DFT results

Compound, Symmetry, System, Theory, Result, experiment
BaLa2Co, #166, -, TM, "near-Fermi-level density of states (DOS, window half-width ≈ 0.2 eV) 0.955 states/eV per atom; Fermi velocity averaged over the Fermi surface 3.003 10⁵ m/s", -
Sc2OsCu, #123, -, r²SCAN, "near-Fermi-level density of states (DOS, window half-width ≈ 0.2 eV) 0.564 states/eV per atom; Fermi velocity averaged over the Fermi surface 4.714 10⁵ m/s; polycrystalline shear modulus in the Voigt-Reuss-Hill approximation 57.39 GPa; VRH Young's modulus 148.8 GPa; C11 220.9 GPa; C12 82.57 GPa", -
TaCuB, #63, at 8 GPa, r²SCAN, "near-Fermi-level density of states (DOS, window half-width ≈ 0.2 eV) 0.335 states/eV per atom", -
Fe6Ga2N, P4/mmm, "+2.4% biaxial strain in the (001) plane, other dimensions held", TM, "near-Fermi-level density of states (DOS, window half-width ≈ 0.2 eV) 0.830 states/eV per atom; spin polarization P close to the Fermi level -4.68 %; largest local magnetic moment (spin contribution) 2.406 μB", -
CoPt, #38, -, GGA-PBEsol, "near-Fermi-level density of states (DOS, window half-width ≈ 0.2 eV) 0.894 states/eV per atom; spin polarization P close to the Fermi level -62.80 %; largest local magnetic moment (spin contribution) 1.888 μB", "CoPt (CuAuI type, P4/mmm): ordered moment = 1.6 μB (for Co, atomically ordered)"
PdTe (palladium monotelluride), #186, -, WC, "near-Fermi-level density of states (DOS, window half-width ≈ 0.2 eV) 0.854 states/eV per atom; Fermi velocity averaged over the Fermi surface 5.324 10⁵ m/s", -
La2Cu2Ag, Immm, -, r²SCAN, "near-Fermi-level density of states (DOS, window half-width ≈ 0.2 eV) 0.638 states/eV per atom", -
Ba2Pt2Pd2Sb3, I-4m2, -, vdW-DF2, "near-Fermi-level density of states (DOS, window half-width ≈ 0.2 eV) 0.477 states/eV per atom", -
ScHfIn, P4/nmm, -, SG4, "near-Fermi-level density of states (DOS, window half-width ≈ 0.2 eV) 0.848 states/eV per atom", -
Sc2Pd2Pb, #127, +1.5% biaxial strain in the (110) plane, HSE, "near-Fermi-level density of states (DOS, window half-width ≈ 0.2 eV) 0.402 states/eV per atom; half-trace of the in-plane stress tensor (compression negative) 2.119 GPa", -
B2 MnV, -, -, HSE, "near-Fermi-level density of states (DOS, window half-width ≈ 0.2 eV) 0.166 states/eV per atom; Fermi velocity averaged over the Fermi surface 8.058 10⁵ m/s", -
Ta5Mn, #65, -3% biaxial strain in the (001) plane, r²SCAN, "near-Fermi-level density of states (DOS, window half-width ≈ 0.2 eV) 0.937 states/eV per atom; elastic strain energy 29.89 meV atom⁻¹; half-trace of the in-plane stress tensor (compression negative) -9.860 GPa", -
A15 iron, -, -, DFT-LDA, "near-Fermi-level density of states (DOS, window half-width ≈ 0.2 eV) 1.421 states/eV per atom; spin polarization P close to the Fermi level 38.08 %; largest local magnetic moment (spin contribution) 2.143 μB", "Fe (γ (fcc)): ordered moment = 0.7 μB (for Fe, precipitates in fcc copper, 1.5-4.6 K, neutron diffraction)"
PdGe (palladium monogermanide), #63, on the lattice of PdSb, r²SCAN, "near-Fermi-level density of states (DOS, window half-width ≈ 0.2 eV) 0.629 states/eV per atom; Fermi velocity averaged over the Fermi surface 6.283 10⁵ m/s; polycrystalline shear modulus in the Voigt-Reuss-Hill approximation 20.22 GPa; VRH Young's modulus 51.67 GPa; Poisson's ratio νH in the Hill approximation 0.278; vL (polycrystal) 3.020 km/s", -
TiSnTaTe6, #156, -, r2SCAN+D3(BJ), "near-Fermi-level density of states (DOS, window half-width ≈ 0.2 eV) 0.526 states/eV per atom", -
Mn2Ga3, #164, "-3.6% biaxial strain in the (0001) plane, other dimensions held", GGA-PBEsol, "near-Fermi-level density of states (DOS, window half-width ≈ 0.2 eV) 0.580 states/eV per atom; spin polarization P close to the Fermi level 24.89 %; largest local magnetic moment (spin contribution) 1.538 μB; MAE (positive for easy axis) 0.021 meV atom⁻¹; magnetocrystalline anisotropy constant K (K > 0 for an easy axis) 0.257 MJ/m³; μ_orb of the most magnetic element 0.021 μB", -